r2SCAN meta-GGA run on orthorhombic Ag₁₂Sn₃Sb (Pmm2) finished: density of states within about 0.4 eV of the Fermi energy = 0.252 states/eV per atom
PET-OMat-S (machine-learned potential) run on hexagonal ZrTiN₂ (P6̄m2), (112̄0) surface, 7.6 Å thick finished: surface energy = 2.08 J/m2
PET-MAD-S 1.6 (machine-learned potential) run on TiNbSi4 (F222) (remark: without LO-TO splitting) finished: maximum zone-center phonon frequency (no LO-TO splitting) = 410 cm-1
DFT (PBE) run on orthorhombic PtNiSi₂ (Pmn2₁), In_Si (site 2 of 2), 6.25% In substitution finished: density of states within about 0.4 eV of the Fermi energy = 0.300 states/eV per atom
DFT (PBE) run on zinc-blende GaSb (F-43m), (110) surface, 8.8 Å film finished: surface energy = 0.44 J/m2
DFT (PBE) run on monoclinic Ga₅As₄Sb (Cm), neutral V_As (site 2 of 4), 30-atom cell, chemical potentials of the pure elements (remark: doubtful) finished: energy of formation = 2.90 eV
DFT (PBEsol) run on orthorhombic Ba₂SnPbZr₄O₁₂ (Amm2) finished: atomic volume = 14.4 Å³ per atom
PET-OMat-S (machine-learned potential) run on monoclinic Cd₃HgTe₄ (Cm) finished: atomic volume = 36.5 Å³ per atom
r2SCAN meta-GGA run on monoclinic NaO₄I (C2/c) finished: a = 7.496 Å, lattice constant b = 11.77 Å, lattice constant c = 5.300 Å
PET-OMat-S (machine-learned potential) run on tetragonal BaCaW₂O₈ (I4̄) finished: Hill-averaged shear modulus G_H = 24.00 GPa, Hill-averaged Young's modulus = 63.70 GPa, second-order elastic constant C11 = 104.6 GPa, second-order elastic constant C12 = 50.01 GPa, second-order elastic constant C13 = 41.04 GPa, second-order elastic constant C33 = 84.25 GPa
SevenNet-0 (machine-learned potential) run on rhombohedral CuIrO₃ (R3̄c) finished: atomic volume = 10.7 Å³ per atom
DFT (PBEsol) run on orthorhombic TiRuO₄ (Cmmm), (010) surface, 6.6 Å thick finished: nearest-neighbor distance averaged over all atoms = 1.870 Å, geometric slab thickness excluding atomic radii = 5.986 Å, separation of the closest pair of atoms = 1.809 Å
optB86b-vdW run on monoclinic SnGe₇ (Cm), Ga_Sn, substituted fraction x = 1/4 finished: calculated highest occupied to lowest unoccupied eigenvalue gap = 0.000 eV
DFT (PBEsol) run on low cristobalite (SiO₂), (001) surface, 5.3 Å thick finished: calculated band gap E_g = 3.34 eV; vs expt.: bulk SiO2 (quartz, P3121): band gap 9.0 eV (approximate)
r2SCAN meta-GGA run on rhombohedral Sn₂S₃Se (R3̄m) finished: bulk modulus = 43 GPa
r2SCAN meta-GGA run on orthorhombic GaAl₄Sb₅ (Imm2), (010) surface, 10.9 Å thick finished: calculated band gap E_g = 0.81 eV; vs expt.: Al0.8Ga0.2Sb (alloy, F-43m): band gap 1.49 eV (300 K, cast ingot, p-type 8.6e17 to 2.8e18 cm-3, optical)
HSE06@PBE run on wurtzite ZnSe (P63mc), (10-10) surface, 13.8 Å film finished: calculated E_g^dir = 2.658 eV; vs expt.: bulk ZnSe (wurtzite, P63mc): band gap 2.8 eV
PBE+D3(BJ) run on BiSbSeTe₂, freestanding sheet (remark: doubtful) finished: VBM depth below vacuum = 5.22 eV
DFT-LDA run on PdSn, film, in (010) orientation,, thickness ≈ 8 Å, Au substituted for the outermost Pd finished: density of states within about 0.2 eV of the Fermi energy = 0.417 states/eV per atom
rev-vdW-DF2 run on monoclinic YGaAlN₃ (P2₁) finished: atomic volume = 13.0 Å³ per atom
DFT (PBEsol) run on Mo (Im-3m), (110) surface, 13.4 Å film (remark: doubtful: it includes the strain energy of another functional's geometry) finished: surface energy = 3.17 J/m2; vs expt.: Mo (bcc, Im-3m): mean surface energy 2.2 J/m²
DFT (PBEsol) run on epsilon-Fe, (0001) surface, 9.6 Å thick (remark: doubtful) finished: density of states within about 0.2 eV of the Fermi energy = 1.651 states/eV per atom
PET-OMat-S (machine-learned potential) run on tetragonal Cu₄BN₂Cl (P4/mmm), neutral V_B, 32-atom cell, chemical potentials of the pure elements finished: energy of formation = 1.56 eV
DFT (PBEsol) run on rhombohedral CoFe (R3̄m), (101̄0) surface, 5.0 Å thick finished: calculated band gap E_g = 0.00 eV; vs expt.: bulk CoFe (phase not stated): band gap 0 eV (metallic, no gap)